Within r2SCAN, Ti4NbVSi4 (P4/m, #83) is found to have a mean atomic volume of 15 Å³/atom. Within SG4, Sr2AgGa (P4/mmm, #123) is found to have a mean atomic volume of 28 Å³/atom. La3SnO (Pm-3m, #221) was studied in LDA, where its mean atomic volume equals 25 Å³/atom. Within r2SCAN, MnFe2Sn (Fm-3m) (remark: not the ground state; doubtful) is found to have a mean atomic volume of 14 Å³/atom. Within r2SCAN, TiCr3 (Immm, #71) is found to have a mean atomic volume of 12 Å³/atom. Within PET-OMAD-S (machine-learned potential), ordered In0.5AlGa0.5NSb (Pm, #6) is found to have a mean atomic volume of 19 Å³/atom. Within PET-OMat-S+D3(BJ) (machine-learned potential), BaWSe4 (I41/amd, #141) (+1% isotropic strain within the (001) plane) is found to have a mean atomic volume of 36 Å³/atom. Within PET-MAD-S 1.6 (machine-learned potential), CuSnAsTe (R3m, #160) is found to have a mean atomic volume of 27 Å³/atom. LiAg3HfSe4 (P-43m) was studied in LDA+U, where its mean atomic volume equals 24 Å³/atom. Within r2SCAN-L, Cu2GeSSe2 (Cmc21) is found to have a mean atomic volume of 21 Å³/atom. Within PBEsol, ordered Mg0.5Zn0.5O (Pmmn, #59) is found to have a mean atomic volume of 10 Å³/atom. CaLaS2 (P4/mmm, #123) was studied in vdW-DF3-opt2, where its mean atomic volume equals 24 Å³/atom.